r2SCAN+rVV10//rev-vdW-DF2 predicts that Al(CH3)3 adsorbed on the CO-precovered Al-terminated RuAl(100) surface (11.2 CO/nm²) (1.07 nm² cell) (remark: the same calculation in rev-vdW-DF2 missed its lab check on clean surfaces; it may split as it lands; it binds differently on the clean surface) has a change in adsorption energy relative to the clean surface (positive = weaker binding) of 1.38 eV.
r2SCAN+rVV10//rev-vdW-DF2 predicts that adsorbed (CH3)3CNH2 on Ru(0001) bearing 1.3 preadsorbed 1,1,1,5,5,5-hexafluoroacetylacetonate (hfac) groups per nm² (1.59 nm² cell, hfac: hexafluoroacetylacetonate) (remark: the same calculation in rev-vdW-DF2 missed its lab check on clean surfaces; the clean surface's cell may differ in width) has a change in adsorption energy relative to the clean surface (positive = weaker binding) of -0.65 eV.
optB88-vdW//rev-vdW-DF2 predicts that atomic H adsorbed on Al/Ni-terminated NiAl(110) precovered with 2.4 acac per nm² (1.64 nm² cell, acac: acetylacetonate) (remark: the same calculation in rev-vdW-DF2 missed its lab check on clean surfaces; the layer rearranges into a lower form than its reference; the clean surface's cell may differ in width) has a change in adsorption energy relative to the clean surface (positive = weaker binding) of -0.10 eV.
rev-vdW-DF2 predicts that CH3CHOH* on Rh(111) at an EtCp precoverage of 1.9 nm⁻² (1.57 nm² cell) (remark: this method missed its lab check on clean surfaces; the clean surface's cell may differ in width) has a change in adsorption energy relative to the clean surface (positive = weaker binding) of 0.22 eV.
RPBE//rev-vdW-DF2 predicts that Ir(hfac)(CO)2 adsorbed on Ir(111) precovered with 11.2 Al per nm² (1.61 nm² cell, hfac: hexafluoroacetylacetonate) (remark: the same calculation in rev-vdW-DF2 missed its lab check on clean surfaces; the surface itself rearranges; it may split as it lands; the search may have missed a lower arrangement of the layer; it binds differently on the clean surface) has a change in adsorption energy relative to the clean surface (positive = weaker binding) of -3.58 eV.
rev-vdW-DF2 predicts that MoOF4 adsorbed on Mo(110) precovered with 10.7 O per nm² (1.12 nm² cell) (remark: this method missed its lab check on clean surfaces; the layer rearranges into a higher form than its reference, and a lower one may exist; an adsorbed state may be short-lived; it may split as it lands; the layer has a lower arrangement that the search missed) has a change in adsorption energy relative to the clean surface (positive = weaker binding) of 1.98 eV.
RPBE//rev-vdW-DF2 predicts that AlCl3 adsorbed on the N(CH3)2-precovered (4.3 nm⁻²), Al/Sc-terminated Al3Sc(111) surface (1.16 nm² cell) (remark: the same calculation in rev-vdW-DF2 missed its lab check on clean surfaces; the layer rearranges into a higher form than its reference, and a lower one may exist; it binds differently on the clean surface) has a change in adsorption energy relative to the clean surface (positive = weaker binding) of 1.15 eV.
rev-vdW-DF2 predicts that SiH3SiH2SiH2 adsorbed on the CO-precovered (3.4 nm⁻²), Co/Si-terminated CoSi(100) surface (1.17 nm² cell) (remark: this method missed its lab check on clean surfaces; an adsorbate has partly split; an adsorbed state may be short-lived) has a change in adsorption energy relative to the clean surface (positive = weaker binding) of 0.65 eV.
optB88-vdW//rev-vdW-DF2 predicts that MoBr4 adsorbed on Si-terminated Mo3Si(110) precovered with 14.8 H per nm² (1.35 nm² cell) (remark: the same calculation in rev-vdW-DF2 missed its lab check on clean surfaces; the layer rearranges into a higher form than its reference, and a lower one may exist; an adsorbed state may be short-lived; it may split as it lands) has a change in adsorption energy relative to the clean surface (positive = weaker binding) of 0.66 eV.
optB88-vdW//rev-vdW-DF2 predicts that Si2H6 on Ni/Si-terminated NiSi(111) + 1.9 Me-amd/nm² precoverage (1.54 nm² cell, Me-amd: N,N'-dimethylacetamidinate) (remark: the same calculation in rev-vdW-DF2 missed its lab check on clean surfaces; an adsorbed state may be short-lived; the search may have missed a lower arrangement of the layer; the clean surface's cell may differ in width; it binds differently on the clean surface) has a change in adsorption energy relative to the clean surface (positive = weaker binding) of -0.30 eV.